Cs₂TlRh₃F₁₂ [R3̄m] / DFT (r2SCAN) / cesium 5p occupation number per atom 5.9 / centre of gravity of the occupied Cs 5p states with respect to the top of the valence band -6.73 eV / thallium 6s occupation number per atom 1.9 / centre of gravity of the occupied Tl 6s states with respect to the top of the valence band -2.61 eV / thallium 6p occupation number per atom 0.4 / centre of gravity of the occupied Tl 6p states with respect to the top of the valence band -4.03 eV